Ga0.33Si0.3Sn0.21Mg0.16O1.68 glass
functional: r²SCAN
remark: a learned potential made the glass
static dielectric constant ε_0: 8.65

silicon-nitrogen-hydrogen glass (59 at.% Si, 25 at.% N and 16 at.% H, mass density 2.550 g cm⁻³)
functional: r²SCAN with HSE06's shift
remark: a learned potential made the glass; this method failed a lab check: refractive index
index of refraction at 633 nm: 3.302

Ge0.08Se0.36S0.56 glass
functional: r²SCAN with HSE06's shift
remark: a learned potential made the glass; this method failed a lab check: Tauc gap, between like materials
theoretical Tauc gap energy E_T: 2.02 eV

amorphous Ge21Te62Se17
functional: r²SCAN+rVV10
remark: a learned potential made the glass
gravimetric density: 5.160 g/cm3
E-modulus: 17.9 GPa
average coordination number: 2.50
average bond distance: 2.626 Å
formation energy relative to the pure elements: 0.0111 eV per atom